At the DD-RSH-CAM with spin-orbit coupling level, orthorhombic BaYAgSe3 (Cmcm) shows a computed energy band gap of 2.28 eV.